Calculated properties

Task: estimate the PBEsol result for Ba6Bi3IBr2 [C2/m] (remark: doubtful).
Answer: static dielectric constant 17.3

Task: estimate the LDA result for RbPbIrH$_6$ [P3m1, No. 156].
Answer: lowest optical phonon at the zone centre (negative if imaginary) 47.87 cm⁻¹, mean electronic relative permittivity 5.873, long-wavelength refractive index (mean over directions) 2.424 and birefringence (extraordinary less ordinary index) -0.555

Q: What does HSE06 give for MgSc$_2$Ta [Cmmm, No. 65]?
A: The calculated band gap is 0.00 eV.

Task: estimate the PET-OMat-S (machine-learned potential) result for YSn$_2$N$_3$ [P-3m1, No. 164].
Answer: elastic constant C44 34.27 GPa, Poisson's ratio (Hill average) 0.360, longitudinal speed of sound in a polycrystal 5.204 km/s, transverse speed of sound in a polycrystal 2.431 km/s and elastic Debye temperature 332.3 K

Task: estimate the SevenNet-0 (machine-learned potential) result for ZnAlBO$_4$ [I-4, No. 82].
Answer: lowest optical phonon at the zone centre (negative if imaginary) 174.7 cm⁻¹

Task: estimate the rSCAN result for LiGaSi [P6$_3$/mmc, No. 194].
Answer: formation energy -0.08 eV per atom

Q: What does PET-MAD-S 1.6 (machine-learned potential) give for LiC2N2Br [C2/m]?
A: The shear modulus (Hill average) is 11.22 GPa, the Young's modulus (Hill average) is 28.32 GPa, the Poisson's ratio (Hill average) is 0.263, the longitudinal speed of sound in a polycrystal is 4.015 km/s, the transverse speed of sound in a polycrystal is 2.278 km/s and the elastic Debye temperature is 288.9 K.

Task: estimate the PET-OMat-S (machine-learned potential) result for TiCoCuAl [Pmm2, No. 25].
Answer: lowest optical phonon at the zone centre (negative if imaginary) 109.6 cm⁻¹